First-principles data

r2SCAN run on non-crystalline In–Ga–Zn oxide with [In]:[Ga]:[Zn] = 10:1:1, O atom (bonded to 3 In and 1 Ga; to 2 In and 1 Ga without the defect; 2.65 Å from the defect) at interstitial H (charge -1; as H on metal; nearest metals In at 1.9 Å, In at 2.2 Å, Ga at 2.9 Å, Zn at 2.9 Å and In at 3.1 Å) (remark: such values missed their lab check; a learned potential made the glass; usually not the lowest form at this charge) finished: ¹⁷O C_Q = 2.57 MHz, quadrupolar asymmetry = 0.36
TASK run on missing O atom near the interface of amorphous Hf0.5Zr0.5O2 with amorphous SiO2, 0.3 Å from interface 1 on the amorphous Hf0.5Zr0.5O2 side (remark: one site in one model; a metastable level in HSE06; the same calculation in HSE06 missed its lab check) finished: (+1/0) charge transition level above the VBM of amorphous Hf0.5Zr0.5O2 = 2.01 eV
r2SCAN run on rhombohedral LaAlO3 (R-3c), interstitial Ni finished: closest nickel–oxygen distance, charge state +3 = 1.79 angstrom, closest nickel–oxygen distance, charge state +2 = 1.84 angstrom, closest nickel–oxygen distance, charge state +1 = 1.95 angstrom, closest nickel–oxygen distance, charge state 0 = 1.93 angstrom
r2SCAN run on aluminum (Al) (Fm-3m), Br–vacancy complex (remark: not checked against measurements; the small cell strains the interstitial, raising its energy) finished: base-10 logarithm of the number of vacancies per host atom needed to bind half of the bromine atoms at 100 °C = -47.3, base-10 logarithm of the number of vacancies per host atom needed to bind half of the bromine atoms at 400 °C = -26.6, base-10 logarithm of the number of vacancies per host atom needed to bind half of the bromine atoms at 800 °C = -17.0
G0W0 from r2SCAN + r2SCAN+rVV10 relaxation energies run on Al2SbAs (P-4m2), Ir on Al's site, an ordered alloy (remark: spin-orbit coupling matters here, and is left out; less sure for a partly filled d or f shell; not converged with the cell's size; not checked against measurements) finished: E(0/+) - E_VBM = 0.48 eV
r2SCAN+rVV10 run on Sn_6 adsorbed on 4H-SiC(0001) precovered with 1 ML of H (one atop each topmost Si), without surface reaction (remark: this method missed its lab check) finished: relative energy of the upright or heaped isomer with respect to the flat-lying isomer = -1.53 eV
ωB97M-V/SMD//B3LYP-D4 with no outer waters and a literature proton hydration energy run on dissociation of [Hg(NH2OH)(H2O)5]²⁺ into [Hg(NH2OH)(OH)(H2O)2]⁺, H⁺ and 2 H2O in water, ligand, in any protonation state: hydroxylamine (remark: this method missed its lab check; the method's mean absolute error on like measurements is 4.1 log units) finished: −log₁₀ Ka (T = 25 °C) = -2.7, standard Gibbs energy of reaction (ΔrG°) at 25 °C = -15.3 kJ/mol
PBEsol run on rhodium (Rh) (Fm-3m), triangle-shaped islands containing 15 Rh adatoms each on a (111) terrace, 6×6 cell, unreconstructed, 1 ML high in bulk stacking, all A-step edges (square microfacets) vs. all B-step edges (triangular microfacets) (remark: not checked against measurements; includes the corners and the periodic images) finished: energy of the A-step island relative to the B-step island = 638 meV, island energy difference ΔE (A-type minus B-type steps) normalized by the perimeter in atomic spacings = 38.8 meV
r2SCAN run on molybdenum (Mo) (Im-3m), ordered substitutional alloy with W occupying 1/16 of the Mo sites, uncharged Mo15W ordered cell, symmetry Pm-3m, pulled along [100] under uniaxial stress finished: true stress at 15% elongation = 30.8 GPa
PBEsol run on polar orthorhombic (Pca21) Hf0.5Zr0.5O2 with Sr on 3.12% of the cation sites and compensating vacancies on 1.56% of the O sites, (001) film at -2% biaxial strain, one quasi-random Zr16Hf15SrO63 cell, uniform polarization reversal through the tetragonal structure (remark: the same calculation in r2SCAN+rVV10 missed its lab check; real films switch at far lower fields) finished: Ec,int from the path's maximum slope, forward direction = 10.8 MV/cm, homogeneous-switching coercive field from the path's steepest slope, backward = 6.3 MV/cm
r2SCAN ΔSCF run on amorphous In-Ga-Zn oxide (In:Ga:Zn = 2:1:1), O atom (neighbours Ga at 2.03 Å (which has 5 O), In at 2.11 Å (5 O), In at 2.14 Å (5 O), In at 2.24 Å (4 O); 2.49 Å from the defect) at an O vacancy holding one H (charge +1; as H on metal; the missing O was bonded to 3 In; nearest metals In at 1.9 Å, In at 2.1 Å, In at 2.3 Å, In at 3.1 Å and Ga at 3.3 Å) (remark: not checked against measurements; a learned potential made the glass; without the cell's charged background, about 0.2 eV higher per unit of positive charge) finished: O 1s XPS binding energy shift vs. the mean over O atoms in the defect-free film = 0.31 eV
r2SCAN-D4/SMD//B3LYP-D4 run on aqueous Si-N acid hydrolysis of SiF3-NHSiH3 (SiN cluster model) with H3O⁺, 1 M etchant, 2 more waters treated explicitly, associative channel (remark: this method missed its lab check; the change with temperature is unreliable; ωB97M-V's Si-N barriers are far below those from measured etch rates) finished: log10 k (Eyring, per bond, k in s⁻¹, 80 °C, 1 M etchant) = 3.9, log10 k (Eyring, per bond, k in s⁻¹, 160 °C, 1 M etchant) = 4.1